{"formula": "4H-carborundum", "sg": "P6_3mc, hexagonal", "case": "V(C)-N(C) pair, 4H polytype, charge 0, spin 1/2, on the hexagonal site of C and the quasi-cubic site of C, about Cs symmetry, nucleus: C with 4 Si at 1.87 to 1.90 Å, 1.88 Å from the atom with the most spin, mean of 2 alike", "xc": "DFT-HSE06", "¹³C Fermi contact term a [MHz]": 23.0, "axial component b of the carbon-13 hyperfine tensor (A∥ = a + 2b) [MHz]": 7.26, "atomic spin population (Voronoi partitioning) [electrons]": 0.068, "local s-channel spin population (PAW-sphere projection) [electrons]": 0.004, "local p-channel spin population (PAW-sphere projection) [electrons]": 0.037}
{"formula": "atomic F on the Si-terminated NiSi2(111) surface", "case": "2.0 F atoms/nm², most stable site", "xc": "rev-vdW-DF2", "F local vibrational mode (LVM) frequency, lowest of three, host frozen [cm-1]": 86, "F vibrational frequency (second highest of three modes, frozen lattice) [cm-1]": 98, "largest of the three fluorine vibration frequencies in the rigid-lattice approximation [cm-1]": 611}
{"formula": "Nb-substituted 2H-MoSe2 (P63/mmc, 12.5% of the Mo sublattice, 2.0×10²¹ dopants/cm³)", "case": "bulk layered host at its undoped r2SCAN+rVV10 lattice constants, regularly spaced neutral dopants, without spin-orbit effects", "xc": "HSE06 on r2SCAN+rVV10 geometries", "remark": "not checked against measurements", "relative band velocity at EF (doped/undoped, with the dopant-array band-folding correction)": 1.05, "spectral weight of the unfolded band at the Fermi surface [%]": 90, "Nb-projected weight of the band at EF [%]": 7.3, "host band weight on the substitution site before doping (at the Fermi surface) [%]": 9.2}
{"formula": "β-Si3N4(0001) with surface densities of 6.0 nm⁻² for OH and 6.0 nm⁻² for NH", "case": "band of the Si-O stretch of OH bonded to Si (mixed with the antisymmetric Si-N stretch of NH bonded to two Si; motion of the slab's own bonds; 15 modes per cell), 1.5 nm² surface cell", "xc": "r2SCAN+rVV10", "remark": "not checked against measurements", "infrared intensity per cell for polarization perpendicular to the surface [km/mol]": 330}
{"formula": "the reaction Al(CH3CH(CH2)CH3)2(Me-amd)* → Al(CH3CH(CH2)CH3)2* + Me-amd* on Al-terminated RuAl(100)", "case": "Me-amd: N,N'-dimethylacetamidinate", "xc": "rev-vdW-DF2", "remark": "this method missed its lab check; no saddle was found on the path", "top of the proposed energy profile, referenced to the adsorbed reactant [eV]": 0.18, "peak energy of the proposed reaction pathway with respect to the gaseous reactant [eV]": -1.68}
{"formula": "clean Mo(110)", "case": "surface Mo atom (bonded to 10 Mo, and to Cl of the adsorbate; 0.1 Å above the adsorbate-free surface's top heavy atom; one of 8 alike) beside the adsorbed product of the step TiCl2* → TiCl* + Cl* (earlier: TiCl4 dissociates at its bond to Cl, then the fragment gives Cl to the face), adsorbed at an areal density of 0.89/nm²", "xc": "r2SCAN ΔSCF on r2SCAN+rVV10 geometries", "remark": "its lab check passed, but had no case like this; the product may have lower forms", "Mo 3d5/2 XPS peak position on a Fermi-referenced binding-energy scale calibrated with one measured line [eV]": 227.77, "Mo 3d5/2 core-level shift with respect to the substrate line [eV]": -0.12, "initial-state contribution to the substrate-referenced molybdenum 3d5/2 binding-energy shift [eV]": -0.03, "core-hole screening contribution to the Mo 3d5/2 BE shift relative to the substrate signal [eV]": -0.09}
{"formula": "amorphous In-Ga oxide (In:Ga = 3:1)", "case": "O atom (bonded to 4 In; 3.05 Å from the defect) (the lower in shift of 2 such) at an O vacancy holding two H (charge +2; as one H on metal and a hydroxyl; the missing O was bonded to 3 In; nearest metals In at 1.8 Å, In at 2.2 Å, In at 2.3 Å, In at 3.7 Å and In at 3.7 Å)", "xc": "DFT-r2SCAN", "remark": "not checked against measurements; a learned potential made the glass; without the cell's charged background, about 0.2 eV higher per unit of positive charge; with the core hole its sign may differ", "initial-state oxygen 1s core-electron binding energy minus its mean value in the film without defects [eV]": 0.13, "O 1s binding energy shift in the initial-state approximation, relative to the same atom without the defect [eV]": 0.03}
{"formula": "amorphous In-Zn-O with In:Zn = 1:1", "case": "O atom (bonded to 2 In and 2 Zn; 3.20 Å from the defect) at an O vacancy holding one H (charge +1; as H on metal; the missing O was bonded to 4 In; nearest metals In at 2.1 Å, In at 2.1 Å, In at 2.4 Å, In at 2.5 Å and In at 3.6 Å)", "xc": "DFT-r2SCAN", "remark": "such values missed their lab check; a learned potential made the glass", "¹⁷O NMR quadrupolar coupling parameter C_Q [MHz]": -1.81, "quadrupole asymmetry parameter η": 0.69}